| compound | theory | remark | result |
|---|---|---|---|
| F-43m GaSb(100) on P-4m2 InGaSb2(001) [zincblende (100)], fit 4 | HSE | not checked against measurements | valence band offset E$_{v}$(GaSb) − E$_{v}$(InGaSb$_{2}$) -0.12 eV; conduction band offset E$_{c}$(GaSb) − E$_{c}$(InGaSb$_{2}$) 0.42 eV |
| GeSe(100) on top of HfS$_{2}$(0001) | r2SCAN+rVV10 | - | work of separation W$_{sep}$ 0.32 J m-2; minimum interfacial distance 3.25 Å; interface dipole potential step ΔV -0.55 eV |
| MoP(10$\bar{1}$0) on top of NiSi$_{2}$(111) | r2SCAN+rVV10 | - | work of separation W$_{sep}$ 1.86 J m-2; minimum interfacial distance 2.23 Å; contact potential difference 0.78 eV |
| Pd(111) contact to 1L MoSe$_{2}$ | r2SCAN+rVV10 | - | unrelaxed interfacial cleavage energy 1.291 J m-2; monolayer–substrate separation 2.393 Å; contact work function 5.332 eV; vacuum level with the sheet relative to that without it -0.533 eV |
| Ti$_{5}$Te$_{4}$/Si(100) | r2SCAN with HSE06 band edges | this method failed its lab check | Schottky barrier height for electrons 0.39 eV; Schottky barrier height for holes 0.73 eV |
| LaYO$_{3}$(001)/CsICl$_{2}$(01$\bar{1}$2) | r2SCAN+rVV10 with HSE06 band edges | - | valence band offset E$_{v}$(LaYO$_{3}$) − E$_{v}$(CsICl$_{2}$) -0.14 eV; conduction band offset E$_{c}$(LaYO$_{3}$) − E$_{c}$(CsICl$_{2}$) 3.01 eV |
| In$_{0.5}$Al$_{0.5}$As$_{0.5}$Sb$_{0.5}$/InAs heterostructure (substrate: InAs(001)) | HSE06 with spin–orbit coupling | - | conduction band offset E$_{c}$(InAs) − E$_{c}$(In$_{0.5}$Al$_{0.5}$As$_{0.5}$Sb$_{0.5}$) -0.887 eV; valence band offset E$_{v}$(In$_{0.5}$Al$_{0.5}$As$_{0.5}$Sb$_{0.5}$) − E$_{v}$(InAs) 0.145 eV; theoretical band gap E$_{g}$ of In$_{0.5}$Al$_{0.5}$As$_{0.5}$Sb$_{0.5}$ 1.042 eV; theoretical band gap E$_{g}$ of InAs 0.300 eV |
| film of NiAl(110) on Ti-terminated Mn5Si3-structured Ti$_{5}$Si$_{3}$(10$\bar{1}$1) | r2SCAN+rVV10 | - | work of separation W$_{sep}$ 3.33 J m-2; effective work of adhesion min(W$_{sep}$, 2γ_metal) 3.33 J m-2; equilibrium contact angle 48 degrees; equilibrium interfacial distance d$_{0}$ 1.48 Å |
| hexagonal BN(0001)/monoclinic HfO$_{2}$(10$\bar{1}$) | r2SCAN+rVV10 with HSE06 band edges | - | valence band offset E$_{v}$(BN) − E$_{v}$(HfO$_{2}$) 1.19 eV; conduction band offset E$_{c}$(BN) − E$_{c}$(HfO$_{2}$) 1.04 eV |
| HfN(100) on top of Ir$_{3}$Ge$_{7}$(100) | r2SCAN+rVV10 | - | work of separation W$_{sep}$ 2.74 J m-2; minimum interfacial distance 2.62 Å; contact potential difference -1.92 eV |
| cubic ZnS(110) on top of Pr$_{2}$O$_{2}$S(01$\bar{1}$1) | r2SCAN+rVV10 | - | work of separation W$_{sep}$ 0.75 J m-2; minimum interfacial distance 1.98 Å; interface dipole potential step ΔV 1.16 eV |
| Ni$_{3}$S$_{2}$(10$\bar{1}$1) on top of K$_{2}$S$_{3}$(100) | r2SCAN+rVV10 | - | minimum interfacial distance 2.12 Å; interface dipole potential step ΔV 0.39 eV |